Computed values

r²SCAN+rVV10 predicts that MgCu2SiTe4 (P-42m) has a ρ of 5.23 g/cm³, an energy above the convex hull of competing phases of 57 meV/atom and a cohesive energy (E_coh) of 3.40 eV per atom.

r²SCAN+rVV10 gives Th2RuPdBi2 (P-4m2) an electron effective mass m* of 0.14 m_e.

r2SCAN meta-GGA gives antiperovskite Ca3GeN a ρ of 3.12 g/cm³, an energy above the convex hull of competing phases of -2 meV/atom, a cohesive energy (E_coh) of 3.85 eV per atom and a DOS at the Fermi level of 0.59 per eV per atom.

r2SCAN meta-GGA gives Ta2CeSr2N6 (I4/mmm) a ρ of 7.71 g/cm³, an energy above the convex hull of competing phases of -96 meV/atom and a cohesive energy (E_coh) of 6.28 eV per atom.

HSE06+D3 predicts that AlNa3P2 (Ibam) has an enthalpy of formation of -0.62 eV per atom.

GGA-PBEsol gives the (001) surface of WNiIr2 (Cmcm) (no spin) a work function of 5.36 eV.

r2SCAN meta-GGA gives ScCa2Si2 (P4/mbm) an enthalpy of formation of -0.54 eV per atom.

r²SCAN+rVV10 predicts that NbC2O4 (Cm) has a lowest optical phonon frequency of 28 1/cm, a highest zone-centre vibrational frequency including the LO shift of 1833 1/cm, a total hyperbolic bandwidth of 874 1/cm and a lowest IR-active phonon frequency of 28 1/cm.

r²SCAN with spin-orbit coupling predicts that Lu2H2SeI2 (Imm2) has a CBM spin splitting (r2SCAN) of 101 meV, a uniaxial share of the spin texture around the valence band maximum, calculated with r2SCAN of 95 %, a valence-band-edge spin splitting calculated with r²SCAN of 5 meV, a r2SCAN Rashba coefficient αR at the valence band maximum of 0.14 eV Å and a valley splitting at the valence band maximum (r2SCAN) of 0.000 meV.

r2SCAN meta-GGA gives AuCsS (Cmcm) a pressure derivative of the average refractive index (dn/dP) of 55.94 10⁻³ per GPa, a maximum stress-optic constant C of 49.92 per TPa, a maximum M2 (longitudinal acoustic mode) of 168.37 10⁻¹⁵ s³/kg and a maximum Brillouin figure of merit n⁷p²/(ρv) of 1280.2 10⁻⁹ m² s/kg.

Boltzmann equation in PET-MAD, on a structure that the potential relaxed and DFT didn't gives Nb4CaK2O8 (P2_1/m) (temperature: 300) a mean lattice thermal conductivity κL at 300 K (BTE, machine learning potential) of 17.73 W m⁻¹ K⁻¹, a phonon thermal conductivity in the direction of highest conductivity at 300 K from Boltzmann transport calculations with an ML potential of 24.48 W m⁻¹ K⁻¹, a smallest principal value of the MLIP-based BTE lattice thermal conductivity tensor at 300 K of 7.88 W m⁻¹ K⁻¹, a κL anisotropy (max/min) at 300 K from the phonon BTE with an ML potential of 3.11, a κL,avg (300 K, isotopically pure, BTE, MLIP) of 18.06 W m⁻¹ K⁻¹ and an avg. phonon linewidth/frequency (300 K, BTE, ML potential) of 0.6 %.

r2SCAN meta-GGA gives AgYS2 (I41md) an electron density-of-states effective mass of 0.29 m_e, an electron effective mass in the lightest direction of 0.227 m_e, an electron effective mass in the heaviest direction of 0.342 m_e, an interband spacing to the next-higher band at the electron band edge of 0.31 eV, a hole density-of-states effective mass of 2.045 m_e and an effective hole mass mh* along the direction of smallest mass of 0.42 m_e.